Simulation summary

ThCr2Si2-type SrCo2Si2 / HSE06 / electronic density of states near the Fermi level (within about 0.2 eV): 0.201 states/eV per atom
La2In2TeSe3 (Pm) / optPBE-vdW (remark: without LO-TO splitting) / top zone-centre optical mode: 171 cm⁻¹